{"formula": "hydrogen-terminated silicon (100) in the 2×1 reconstruction (one H at each end of every dimer)", "case": "one impact of a neutral 25 eV Ne atom, normal incidence, impact parameter 1.92 Å to Si (1.2 Å below the top) and 0.14 Å to another Si (2.5 Å below the top), slab at 0 K", "xc": "r2SCAN molecular dynamics", "remark": "one trajectory, not a mean", "smallest projectile–H internuclear distance during the collision [Å]": 2.45, "smallest projectile–Si internuclear distance during the collision [Å]": 1.22, "maximum Si recoil energy in the slab [eV]": 14.22, "maximum H recoil energy in the slab [eV]": 0.11}